According to MS2, W2Mo2S7Se in Pm (-2.4% biaxial strain in the (001) plane) (remark: doubtful) has a conduction-band effective mass of 0.67 m₀.
At the MACE-MPA-0 (machine-learned potential) level, La2ScAlO6 in I4/m (+2% uniaxial strain parallel to [100]) shows an energy relative to the unstrained structure of 3.285 meV atom⁻¹ and a uniaxial stress (+ tensile, − compressive) of 4.280 GPa.
According to WC, MnAsS in Pnma (remark: not the ground state) has a theoretical band-gap energy of 0.0 eV.
At the PBE+U level, Rb3Cr2O2F7 in C2/c shows a length of lattice vector a of 6.128 Å, a length of lattice vector b of 10.60 Å, a c of 14.92 Å and a β angle of the conventional unit cell of 90.60 degrees.